DFT results

InAlPSb in Pmm2, +1.5% uniaxial strain along [100] by optB88-vdW → energy relative to the unstrained cell 1.537 meV/atom, uniaxial stress, positive in tension 1.151 GPa
TiSTe, nanosheet, +2% biaxial strain in its plane by DFT (PBE) → energy relative to the unstrained cell 5.781 meV/atom, mean in-plane stress, positive in tension 1.315 N/m
CsRbCl8 in Pc, +1.5% biaxial strain in the (100) plane, other dimensions held by DFT (PBE) → energy relative to the unstrained cell -0.893 meV/atom, mean in-plane stress, positive in tension 0.188 GPa
hexagonal lanthana, -2% biaxial strain in the (0001) plane by DFT (PBEsol) → energy relative to the unstrained cell 10.16 meV/atom, mean in-plane stress, positive in tension -5.117 GPa
Mg2SnSiN4 in I-4, -1.5% biaxial strain in the (100) plane by MACE-MPA-0+D3(BJ) (machine-learned potential) → energy relative to the unstrained cell 3.308 meV/atom, mean in-plane stress, positive in tension -2.885 GPa
L10 NiFe in P4/mmm, +1% uniaxial strain along [001] by EAM (force field) → energy relative to the unstrained cell 0.263 meV/atom, uniaxial stress, positive in tension 0.766 GPa
ScInSiGeO7 in P1, +2.4% biaxial strain in the (001) plane, other dimensions held by SevenNet-0 (machine-learned potential) → energy relative to the unstrained cell 13.18 meV/atom, mean in-plane stress, positive in tension 6.636 GPa
anatase (titanium dioxide), +4.5% shear strain between [110] and [001] by DFT (PBEsol) → energy relative to the unstrained cell 3.340 meV/atom, shear stress 2.103 GPa
Ru6PdNiSi4 in Pm, -1.5% biaxial strain in the (001) plane by MACE-MPA-0 (machine-learned potential) → energy relative to the unstrained cell 5.666 meV/atom, mean in-plane stress, positive in tension -4.767 GPa
Bi3SbTe6 in Pm, +3% biaxial strain in the (001) plane by HSEsol (remark: doubtful: it includes the strain energy of another functional's geometry) → energy relative to the unstrained cell 14.15 meV/atom
Zr2AlN MAX phase, +2.4% biaxial strain in the (0001) plane by PET-MAD-S 1.6 (machine-learned potential) → energy relative to the unstrained cell 15.91 meV/atom, mean in-plane stress, positive in tension 6.126 GPa
indium nitride in F-43m, +2% uniaxial strain along [111] by GFN1-xTB (tight binding) → energy relative to the unstrained cell 1.857 meV/atom, uniaxial stress, positive in tension 1.858 GPa
KNaAl2Te4 in I422, +3% uniaxial strain along [001] by vdW-DF-cx → energy relative to the unstrained cell 5.946 meV/atom, uniaxial stress, positive in tension 2.064 GPa
Co5Pt2Cu in P3m1, +1.5% biaxial strain in the (0001) plane, other dimensions held by EAM (force field) → energy relative to the unstrained cell 6.888 meV/atom, mean in-plane stress, positive in tension 5.954 GPa
In4Ga3AlN8 in P-4, +3% biaxial strain in the (001) plane by GFN1-xTB (tight binding) → energy relative to the unstrained cell 9.093 meV/atom, mean in-plane stress, positive in tension 3.246 GPa
Hf2Sn2S7Se in Cm, +1% uniaxial strain along [001] by DFT (PBEsol) → energy relative to the unstrained cell 0.386 meV/atom, uniaxial stress, positive in tension 0.609 GPa